rev-vdW-DF2 gives palladium diphosphide (PdP₂) [C2/c] a nearest-neighbor Pd-Pd distance of 3.123 angstrom, a nearest-neighbor P-P distance of 2.227 angstrom and a nearest P–Pd separation of 2.353 angstrom.